C8H8Br2O6 [P21/c] was studied in HSE06, where its calculated bandgap equals 3.65 eV.